Calculated properties

the gas-phase reaction In(NMe2)3 → InH(NMe2)2 + MeN=CH2 | transition-state theory on ωB97M-V//PBE0-D3(BJ) (remark: not checked against measurements) | common logarithm of the unimolecular rate coefficient in the high-pressure limit (s⁻¹), 300 °C: -1.5 | common logarithm of the unimolecular rate coefficient in the high-pressure limit (s⁻¹), 400 °C: 0.8